Calculated properties

[TPSS] Mo-Pt-Co compound MoPt2Co in P4/mmm, no. 123: magnetic moment = 0.58 Bohr magnetons per atom
[r²SCAN+rVV10] MgCr2SnO6 in R3: magnetic moment = 0.60 Bohr magnetons per atom